Calculated properties

## wurtzite AlN in P63mc, B on Al's site next to Li on Al's site, charge -1, spin 1/2, about C1 symmetry, nucleus: Al with 4 N at 1.87 to 1.95 Å, 1.95 Å from the atom with the most spin
r²SCAN on HSE06 geometries results
remark: the isotropic part lacks core polarization
²⁷Al Fermi contact coupling A_iso: -26.4 MHz
b(²⁷Al) = (A∥ − A_iso)/2: 0.60 MHz

## θ-Al2O3 in C2/m, N on O's site next to a vacancy of Al, charge -3, spin 1/2, on the Al site with 4 O at a mean 1.77 Å and the O site with 3 Al at a mean 1.83 Å, about Cs symmetry, nucleus: Al with 6 O at 1.80 to 2.08 Å, part of the defect, 6.52 Å from the atom with the most spin
PBEsol on HSE06 geometries results
remark: the isotropic part lacks core polarization
²⁷Al Fermi contact coupling A_iso: 0.01 MHz
b(²⁷Al) = (A∥ − A_iso)/2: 0.07 MHz

## anatase titanium(IV) oxide, pair made of an Y-for-Ti substitution and an Al-for-Ti substitution, charge -1, spin 1/2, about Cs symmetry, nucleus: Al with 6 O at 1.85 to 2.03 Å, part of the defect, 2.03 Å from the atom with the most spin
HSE06 hybrid DFT results
remark: this charge is never the stable one; the isotropic part lacks core polarization
²⁷Al Fermi contact coupling A_iso: -13.1 MHz
b(²⁷Al) = (A∥ − A_iso)/2: 1.01 MHz

## HfZrO4 (hafnium zirconate) in Pc, pair made of a Ta-for-Hf substitution and an Al-for-Hf substitution, polar orthorhombic phase, Hf and Zr in alternate (001) planes, charge -1, spin 1/2, about C1 symmetry, nucleus: Al with 6 O at 1.89 to 2.12 Å, part of the defect, 3.75 Å from the atom with the most spin
PBEsol on HSE06 geometries results
remark: the isotropic part lacks core polarization
²⁷Al Fermi contact coupling A_iso: 1.34 MHz
b(²⁷Al) = (A∥ − A_iso)/2: 0.32 MHz